First-principles data

| Formula | System | Method | Remark | Result |
|---|---|---|---|---|
| Re at the [1-210](10-11) STGB in hcp Ru (tilt axis [1-210], boundary plane (10-11)) | solute concentration at the boundary of 1 atom/0.66 nm² | DFT-r2SCAN | this method missed its lab check | segregation energy from a substitutional site in bulk Ru (negative if bound) (most stable site) -0.07 eV |
| silver at the coincidence-lattice interface of ruthenium (0001) with the titanium-terminated (111) face of TiN | 1 solute per 1.01 nm², 16:13 surface unit cell match, twist angle 13.9°, TiN strain 0.3% and 0.3% | DFT-PBEsol | not checked against measurements; an idealized interface, with no sites tried inside the TiN | segregation energy from a substitutional site in bulk Ru (negative if bound) (most stable site) -0.79 eV |
| Zn segregated to the coincidence interface between Ru(0001) and N-terminated wurtzite AlN(000-1) | 1 solute per 0.76 nm², 4:3 surface unit cell match, twist angle 30°, AlN strain 0.5% and 0.5% | DFT-PBEsol | not checked against measurements; an idealized interface, with no sites tried inside the AlN | segregation energy from a substitutional site in bulk Ru (negative if bound) (most stable site) -0.85 eV |
| Ag at the coincidence interface of Ru(0001) with O-terminated α-quartz SiO2(0001) | substituting for Ru 0.7 Å from the interface plane, one solute atom per 0.82 nm², matched at 13:4 surface cells, rotated by 13.9°, SiO2 strained by -0.9% and -0.9% | DFT-r2SCAN | not checked against measurements; an idealized interface, with no sites tried inside the SiO2 | segregation energy from a substitutional site in bulk Ru (negative if bound) -1.31 eV |